Calculated properties

- gaseous MoO2S⁻, doublet, anion of: dioxosulfidomolybdenum: ωB97X-D3(BJ) harm. freq. (mode 2/6, ascending) 211 cm⁻¹, harm. freq. (mode 3/6, ascending) 310 cm⁻¹, harm. freq. (mode 4/6, ascending) 538 cm⁻¹, harm. freq. (mode 5/6, ascending) 956 cm⁻¹, harm. freq. (mode 6/6, ascending) 986 cm⁻¹